Simulation summary

Task: estimate the r²SCAN+rVV10//rev-vdW-DF2 result for the reaction NbBr5* → NbBr4* + Br* on Si-terminated NbSi2(10-12) precovered with 6.5 CH3 per nm² (1.53 nm² cell) (remark: the same calculation in rev-vdW-DF2 missed its lab check on clean surfaces' barriers; the barrier may be far too high, as the path may not begin at the reactant's lowest pose; the surface itself rearranges; the layer rearranges into a higher form than its reference, and a lower one may exist; may include a further rebuilding of the surface; any barrier to entering the layer is left out; only an estimate, as no saddle converged).
Answer: energy of the transition state relative to the gas-phase reactant -0.29 eV